We ran DFT-PBEsol on alpha-Li3N (+1.2% (0001) biaxial strain) and found that its strain along the (0001) plane normal is -0.113 %.
When Au3CuInBi in No. 156 is calculated with PET-OMat-S (machine-learned potential) (remark: doubtful: it relaxed to a cell whose proportions differ from the given one's by over 8%), the B0 is 60 GPa.
When CdCoOS in No. 129 is calculated with MS2 (remark: doubtful: it includes the strain energy of another functional's geometry), the E_f is -0.66 eV atom⁻¹.
We ran DFT-r2SCAN on CaCu2In in No. 166 and found that its density of electronic states g(E) within roughly 0.2 eV on either side of the Fermi level is 0.390 states/eV per atom, its average vF is 7.975 10⁵ m/s, its GH is 27.00 GPa, its Hill Young's modulus EH is 69.03 GPa, its elastic stiffness constant C11 is 139.2 GPa and its elastic stiffness constant C12 is 65.02 GPa.
We ran DFT-PBEsol on MnFePd2 in I4/mmm (on the lattice of TiFePd2) and found that its elastic stiffness constant C12 is 147.2 GPa, its elastic stiffness constant C13 is 124.3 GPa, its elastic stiffness constant C33 is 230.3 GPa, its elastic stiffness constant C44 is 81.80 GPa, its largest atomic spin magnetic moment is 3.626 μ_B and its Voigt-Reuss-Hill Poisson ratio ν_VRH is 0.329.
We ran DFT-PBEsol on SnGeSe2 in P21/m and found that its calculated band gap is 0.54 eV.
We ran PET-OMat-S (machine-learned potential) on Ca4NiAu3 in No. 25 (remark: without LO-TO splitting) and found that its maximum zone-center phonon frequency (no LO-TO splitting) is 203 cm-1.
We ran r2SCAN+SOC on Sc5Bi4S in No. 139 and found that its density of electronic states g(E) within roughly 0.2 eV on either side of the Fermi level is 0.313 states/eV per atom.
When Mg2AgF5 in No. 63 (-1% (001) biaxial strain) is calculated with DFT-r2SCAN, the calculated lowest direct band-gap energy E_dir is 2.784 eV.
We ran WC on BeZn2Se2Te in No. 156 and found that its calculated lowest direct band-gap energy E_dir is 1.290 eV.
We ran DFT-r2SCAN on Zr4Ni4LiAg in P4/mnc and found that its density of electronic states g(E) within roughly 0.4 eV on either side of the Fermi level is 0.737 states/eV per atom and its total-energy difference E − E(ordered P4/m) is 1.692 meV atom⁻¹.
We ran MACE-MPA-0 (machine-learned potential) on AgAu3Bi4O8 in No. 44 (remark: without LO-TO splitting) and found that its maximum zone-center phonon frequency (no LO-TO splitting) is 536 cm-1.
We ran DFT-r2SCAN on Zr4P in No. 221 and found that its density is 5.548 g/cc, its mean distance to the closest neighbouring atom is 2.659 Å, its lattice parameter a is 4.912 Å and its average P-site bond length (6 nearest neighbors) is 2.456 Å.
We ran DFT-PBEsol on MgHgCdS3 in No. 156 (with the lattice vectors of MgHgZnS3) and found that its lowest optical phonon frequency at Γ (imaginary shown as negative) is 13.54 cm-1.
When ZrPt2S4Se2 in P3m1 is calculated with LDA (VWN) (remark: doubtful: the gap is so narrow that the bands may be inverted), the average electron effective mass is 0.48 m0.
We ran DFT-r2SCAN on AlIn4Sb3As2 in R3m and found that its V/N is 31.3 Å³ per atom.
We ran DFT-HSE06 on ReAu3Cu in C2/c (-3% biaxial strain in the (100) plane, other dimensions held) and found that its total magnetic moment per atom is 0.50 μB per atom.
When GaIn3N3As in No. 156 is calculated with PET-MAD-S 1.6 (machine-learned potential), the lowest optical phonon frequency at Γ (imaginary shown as negative) is 43.36 cm-1.
We ran DFT-PBEsol on BiNiO3 in No. 161 (-1% strain applied along the [0001] axis) and found that its strain energy is 0.522 meV atom⁻¹ and its uniaxial stress (+ tensile, − compressive) is -1.041 GPa.
We ran MACE-MPA-0 (machine-learned potential) on CsMoBr6 in No. 166 and found that its elastic stiffness constant C44 is 2.47 GPa, its Voigt-Reuss-Hill Poisson ratio ν_VRH is 0.386, its longitudinal sound velocity vl (polycrystalline) is 1.697 km s⁻¹, its transverse wave speed cT in a polycrystalline solid is 0.732 km s⁻¹ and its Debye temperature (elastic) is 73.10 K.
When LiGaCl3Br in P1 is calculated with DFT-PBEsol, the average electron effective mass is 0.65 m0.
When C12H16CdN2S8 in No. 12 (-0.8% (010) biaxial strain) is calculated with r2SCAN+D3(BJ), the strain energy is 0.176 meV atom⁻¹ and the mean biaxial stress (tension positive) is -0.232 GPa.
When titanite-type CaSi2O5 in C2/c is calculated with BLYP, the average electron effective mass is 0.48 m0.
When La2InTe in No. 166 is calculated with DFT-PBEsol, the density of electronic states g(E) within roughly 0.2 eV on either side of the Fermi level is 0.601 states/eV per atom, the average vF is 3.853 10⁵ m/s, the GH is 20.89 GPa, the Hill Young's modulus EH is 55.28 GPa, the elastic stiffness constant C11 is 78.15 GPa and the elastic stiffness constant C12 is 26.59 GPa.